DFT results

crystal & symmetry & method & shear modulus [GPa] & Young's modulus [GPa] \\
\hline
Cs$_{2}$PbSi & I4$_{1}$cd & DFT-r2SCAN & 6 & 16 \\
Ca3PbSe4 & Pm-3m & r2SCAN+rVV10 & 34 & 83 \\